Computed values

An In atom (neighbours O at 2.11, 2.16, 2.26, 2.30 and 2.38 Å; H at 1.86 Å; nearest metal Zn at 3.18 Å; 1.86 Å from the defect) at an O vacancy holding one H (charge +1; as H on metal; the missing O was bonded to 4 In; nearest metals In at 2.1 Å, In at 2.2 Å, In at 2.8 Å, Zn at 3.2 Å and In at 3.2 Å) in amorphous InZnO_x (In/Zn = 1/1) was studied in r²SCAN (remark: such values missed their lab check, which had only other elements; a learned potential made the glass; includes a lasting rearrangement of the glass), where its ¹¹⁵In quadrupole coupling C_Q (eQV_zz/h) equals -249 MHz and its η (EFG) equals 0.79. An In atom (bonded to 5 O and 1 H; to 5 O without the defect; 2.08 Å from the defect) at an O vacancy holding two H (charge 0; as two H on metals; the missing O was bonded to 3 In and 1 Zn; nearest metals In at 1.9 Å, In at 2.5 Å, In at 2.5 Å, Zn at 2.6 Å and In at 3.6 Å) in amorphous phase of In-Ga-Zn-O with 5:1:3 cation stoichiometry was studied in r²SCAN (remark: such values missed their lab check, which had only other elements; a learned potential made the glass), where its ¹¹⁵In quadrupole coupling C_Q (eQV_zz/h) equals -272 MHz and its η (EFG) equals 0.72. Within HSE06 on r²SCAN geometries, an In atom (bonded to 6 O; 3.02 Å from the defect) at interstitial H (charge -1; as a hydroxyl; nearest metals Zn at 2.3 Å, In at 2.6 Å, Zn at 2.9 Å, In at 2.9 Å and Ga at 2.9 Å) in reduced-density amorphous InGaZnO₄ (ρ = 5.53 g cm⁻³) (remark: such values missed their lab check, which had only other elements; a learned potential made the glass; metals trap two of the electrons, and in HSE06 such forms are almost never as stable as charge +1) is found to have a ¹¹⁵In quadrupole coupling C_Q (eQV_zz/h) of -266 MHz. Within r²SCAN with semicore states, an In atom (bonded to 6 O at 2.09 to 2.53 Å) in amorphous phase of In-Ga-Zn-O with 2:1:1 cation stoichiometry (sample 2, generated by quenching, no defect introduced) (remark: such values missed their lab check, which had only other elements; a learned potential made the glass) is found to have a ¹¹⁵In quadrupole coupling C_Q (eQV_zz/h) of -251 MHz. An In atom (bonded to 5 O; to 6 O without the defect; 3.32 Å from the defect) at interstitial H (charge -1; as H on metal; nearest metals In at 1.8 Å, Zn at 2.2 Å, Zn at 2.5 Å, Zn at 3.2 Å and In at 3.3 Å) in amorphous phase of In-Ga-Zn-O with 5:1:6 cation stoichiometry was studied in r²SCAN (remark: such values missed their lab check, which had only other elements; a learned potential made the glass; usually not the lowest form at this charge), where its ¹¹⁵In quadrupole coupling C_Q (eQV_zz/h) equals 315 MHz and its η (EFG) equals 0.32. An In atom (bonded to 5 O at 2.08 to 2.25 Å) in amorphous phase of In-Ga-Zn-O with 3:1:2 cation stoichiometry (sample 1, generated by quenching, no defect introduced) was studied in r²SCAN with semicore states (remark: such values missed their lab check, which had only other elements; a learned potential made the glass), where its ¹¹⁵In quadrupole coupling C_Q (eQV_zz/h) equals -146 MHz. Within r²SCAN, an In atom (with a share of the trapped electrons; neighbours O at 2.08, 2.15, 2.24 and 2.64 Å; nearest metal Ga at 2.57 Å; 3.81 Å from the defect) at interstitial H (charge -1; as a hydroxyl; nearest metals Zn at 2.4 Å, Zn at 2.5 Å, Zn at 2.8 Å, In at 2.9 Å and Ga at 2.9 Å) in amorphous In-Ga-Zn oxide (In:Ga:Zn = 1:3:2) (remark: such values missed their lab check, which had only other elements; a learned potential made the glass; metals trap two of the electrons, and in HSE06 such forms are almost never as stable as charge +1) is found to have a ¹¹⁵In quadrupole coupling C_Q (eQV_zz/h) of -465 MHz and a η (EFG) of 0.32. Within LAK on r²SCAN geometries, an In atom (bonded to 5 O; 2.71 Å from the defect) at interstitial H (charge -1; as a hydroxyl; nearest metals Ga at 2.3 Å, In at 2.5 Å, In at 2.7 Å, In at 2.7 Å and In at 2.9 Å) in amorphous InGaO_x (In/Ga = 1/1) (remark: such values missed their lab check, which had only other elements; a learned potential made the glass; metals trap two of the electrons, and in HSE06 such forms are almost never as stable as charge +1) is found to have a ¹¹⁵In quadrupole coupling C_Q (eQV_zz/h) of -191 MHz. Within HSE06 on r²SCAN geometries, an In atom (bonded to 5 O; 2.44 Å from the defect) at interstitial H (charge -1; as a hydroxyl; nearest metals In at 2.4 Å, In at 2.5 Å, In at 2.5 Å, In at 2.6 Å and In at 3.1 Å) in amorphous phase of In-Ga-Zn-O with 10:1:1 cation stoichiometry (remark: such values missed their lab check, which had only other elements; a learned potential made the glass; it may ionize in a larger cell; metals trap two of the electrons, and in HSE06 such forms are almost never as stable as charge +1; includes a lasting rearrangement of the glass) is found to have a ¹¹⁵In quadrupole coupling C_Q (eQV_zz/h) of 245 MHz. Within r²SCAN, an In atom (neighbours O at 2.00, 2.05, 2.08 and 2.14 Å; nearest metal Zn at 2.86 Å; 2.61 Å from the defect) at interstitial H (charge +1; as a hydroxyl; nearest metals In at 2.6 Å, In at 2.7 Å, In at 2.8 Å, Ga at 2.8 Å and In at 3.0 Å) in amorphous phase of In-Ga-Zn-O with 3:1:1 cation stoichiometry (remark: such values missed their lab check, which had only other elements; a learned potential made the glass) is found to have a ¹¹⁵In quadrupole coupling C_Q (eQV_zz/h) of -298 MHz and a η (EFG) of 0.45. An In atom (neighbours O at 2.03, 2.04, 2.07 and 2.08 Å; nearest metal Ga at 3.01 Å; 2.4 Å from the defect) at an O vacancy (charge +2; the missing O was bonded to 2 In and 1 Zn; nearest metals In at 2.3 Å, In at 2.4 Å, Zn at 2.8 Å, In at 2.8 Å and In at 3.1 Å) in amorphous In-Ga-Zn oxide (In:Ga:Zn = 2:1:2) was studied in r²SCAN (remark: such values missed their lab check, which had only other elements; a learned potential made the glass), where its ¹¹⁵In quadrupole coupling C_Q (eQV_zz/h) equals -231 MHz and its η (EFG) equals 0.50. Within r²SCAN, an In atom (bonded to 5 O; to 6 O without the defect; 2.69 Å from the defect) at an O vacancy holding two H (charge +2; as one H on metal and a hydroxyl; the missing O was bonded to 2 In and 2 Ga; nearest metals Ga at 2.0 Å, In at 2.2 Å, Ga at 2.2 Å, In at 2.7 Å and Ga at 3.4 Å) in amorphous InGaO_x (In/Ga = 3/1) (remark: such values missed their lab check, which had only other elements; a learned potential made the glass; the sign means little, as η is near 1) is found to have a ¹¹⁵In quadrupole coupling C_Q (eQV_zz/h) of 259 MHz and a η (EFG) of 0.91. Within r²SCAN, an In atom (bonded to 6 O; to 5 O without the defect; 2.72 Å from the defect) at interstitial H (charge +1; as a hydroxyl; nearest metals Zn at 2.1 Å, Zn at 2.4 Å, In at 2.6 Å, In at 2.7 Å and Zn at 2.7 Å) in amorphous InZnO_x (In/Zn = 1/3) (remark: such values missed their lab check, which had only other elements; a learned potential made the glass; includes a lasting rearrangement of the glass; the sign means little, as η is near 1) is found to have a ¹¹⁵In quadrupole coupling C_Q (eQV_zz/h) of -192 MHz and a η (EFG) of 0.93. Within LAK on r²SCAN geometries, an In atom (bonded to 5 O; 3.80 Å from the defect) at an O vacancy (charge +2; the missing O was bonded to 2 In and 2 Zn; nearest metals Zn at 2.4 Å, In at 2.4 Å, In at 2.4 Å, Zn at 2.9 Å and Zn at 3.4 Å) in amorphous In-Ga-Zn oxide (In:Ga:Zn = 1:1:4) (remark: such values missed their lab check, which had only other elements; a learned potential made the glass) is found to have a ¹¹⁵In quadrupole coupling C_Q (eQV_zz/h) of -249 MHz. An In atom (with a share of the trapped electrons; neighbours O at 2.18, 2.19, 2.22, 2.23 and 2.37 Å; nearest metal In at 2.79 Å; 2.87 Å from the defect) at interstitial H (charge -1; as a hydroxyl; nearest metals Zn at 2.4 Å, Zn at 2.5 Å, In at 2.8 Å, In at 2.9 Å and In at 2.9 Å) in amorphous phase of In-Ga-Zn-O with 2:2:1 cation stoichiometry was studied in r²SCAN (remark: such values missed their lab check, which had only other elements; a learned potential made the glass; metals trap two of the electrons, and in HSE06 such forms are almost never as stable as charge +1; includes a lasting rearrangement of the glass), where its ¹¹⁵In quadrupole coupling C_Q (eQV_zz/h) equals -175 MHz and its η (EFG) equals 0.63. Within r²SCAN, an In atom (bonded to 5 O; 2.62 Å from the defect) at interstitial H (charge -1; as H on metal; nearest metals In at 1.8 Å, Zn at 2.1 Å, In at 2.6 Å, Zn at 2.8 Å and In at 3.0 Å) in amorphous phase of In-Ga-Zn-O with 4:1:1 cation stoichiometry (remark: such values missed their lab check, which had only other elements; a learned potential made the glass; usually not the lowest form at this charge) is found to have a ¹¹⁵In quadrupole coupling C_Q (eQV_zz/h) of 156 MHz and a η (EFG) of 0.61.